Simulation summary

LAK on r2SCAN geometries predicts that a Zn atom (bonded to 4 O; 3.13 Å from the defect) at an O vacancy (charge +2; the missing O was bonded to 2 In and 2 Zn; nearest metals In at 2.0 Å, Zn at 2.5 Å, In at 2.6 Å, Zn at 3.1 Å and Zn at 3.3 Å) in low-density a-InGaZnO$_4$ model with ρ = 5.53 g·cm⁻³ (remark: such values missed their lab check; a learned potential made the glass; includes a lasting rearrangement of the glass; the sign means little, as η is near 1) has a quadrupole coupling C_Q of ⁶⁷Zn of -18.4 MHz.